Computed values

We ran PBEsol on La2InCd [P4/mmm] and found that its V/N is 29.2 Å³/atom.